DFT results

At the r²SCAN level, Mg2HfO4 (Imma) shows a formation energy from the elements of -3.26 eV per atom.
According to GGA-PBE, BaCd2P2 (I4_1/amd) has a formation energy from the elements of -0.48 eV per atom.
According to r²SCAN, KTaS3 (Pnma) has a formation energy from the elements of -1.31 eV per atom.
According to r²SCAN+rVV10, PaOF3 (Immm) has a formation energy from the elements of -3.89 eV per atom.
At the r²SCAN level, Fe3Ir4Si (P-3m1) shows a formation energy from the elements of -0.25 eV per atom.
According to r²SCAN, KCoH3 (Pm-3m) has a formation energy from the elements of -0.01 eV per atom.
At the r²SCAN level, ScAuAl (Pnma) (nonmagnetic calculation) shows a formation energy from the elements of -0.82 eV per atom.
According to r²SCAN, KN(NH2) (C2/m) has a formation energy from the elements of -0.33 eV per atom.